Simulation summary

Compound, System, Method, Remark, Harmonic free energy of adsorption at 10 Pa (200 °C) [eV], Harmonic free energy of adsorption at 10 Pa (300 °C) [eV], Harmonic free energy of adsorption at 10 Pa (400 °C) [eV]
C2H4 adsorbed on the Si-terminated (112) surface of tetragonal MoSi2, -, RPBE//rev-vdW-DF2, the same calculation in rev-vdW-DF2 missed its lab check on binding energies, 0.56, 0.82, 1.08
BH2Cl/Mo(111), -, r2SCAN+rVV10//rev-vdW-DF2, "the same calculation in rev-vdW-DF2 missed its lab check on binding energies; some starts fell apart, so it may be short-lived", -1.58, -1.32, -1.07
CH3CCH(ads) on CoSi2(111) with Si termination, -, optB88-vdW//rev-vdW-DF2, the same calculation in rev-vdW-DF2 missed its lab check on binding energies, -0.91, -0.63, -0.36
CH3CHCH2 on Si-terminated C54-TiSi2(111), -, optB88-vdW//rev-vdW-DF2, the same calculation in rev-vdW-DF2 missed its lab check on binding energies, 0.62, 0.90, 1.18
AlH2I/Cu(111), -, rev-vdW-DF2, this method missed its lab check on binding energies, -0.70, -0.44, -0.19
RhCl3 adsorbed on Rh(211), -, RPBE//rev-vdW-DF2, "the same calculation in rev-vdW-DF2 missed its lab check on binding energies; some starts fell apart, so it may be short-lived", -2.82, -2.53, -2.25
SiCl3F(ads) on NbSi2(10-12) with Si termination, -, optB88-vdW//rev-vdW-DF2, the same calculation in rev-vdW-DF2 missed its lab check on binding energies, 0.71, 0.95, 1.18
HCl/Ir(111), -, r2SCAN+rVV10//rev-vdW-DF2, the same calculation in rev-vdW-DF2 missed its lab check on binding energies, 0.55, 0.74, 0.93
"SiI2 adsorbate on PtSi(011) with Si termination, indexed with axes b < a < c", -, RPBE//rev-vdW-DF2, the same calculation in rev-vdW-DF2 missed its lab check on binding energies, 0.01, 0.28, 0.55
AlH(CH3)Cl on Al/Co-terminated CoAl(110), -, RPBE//rev-vdW-DF2, "the same calculation in rev-vdW-DF2 missed its lab check on binding energies; some starts fell apart, so it may be short-lived", -0.65, -0.39, -0.13
RuO2/Ru(0001), -, r2SCAN+rVV10//rev-vdW-DF2, the same calculation in rev-vdW-DF2 missed its lab check on binding energies, -4.11, -3.83, -3.55
H2O adsorbed on N/Ti-terminated TiN(100), -, optB88-vdW//rev-vdW-DF2, the same calculation in rev-vdW-DF2 missed its lab check on binding energies, 0.46, 0.67, 0.88
SiI2(ads) on the mixed Ni–Si termination of NiSi(010) (unit cell edges b < a < c), -, optB88-vdW//rev-vdW-DF2, the same calculation in rev-vdW-DF2 missed its lab check on binding energies, -1.66, -1.39, -1.12
HfCl3 on Hf/N-terminated HfN(100), -, RPBE//rev-vdW-DF2, the same calculation in rev-vdW-DF2 missed its lab check on binding energies, -1.09, -0.80, -0.52
Zn(iPr-amd)(C2H5) adsorbed on Co(0001), "iPr-amd: N,N'-diisopropylacetamidinate", r2SCAN+rVV10//rev-vdW-DF2, the same calculation in rev-vdW-DF2 missed its lab check on binding energies, -1.02, -0.68, -0.34
CF2CCHC(CF2)OH adsorbed on Al-terminated θ-CuAl2(001), -, r2SCAN+rVV10//rev-vdW-DF2, "the same calculation in rev-vdW-DF2 missed its lab check on binding energies; some starts fell apart, so it may be short-lived", -1.86, -1.52, -1.20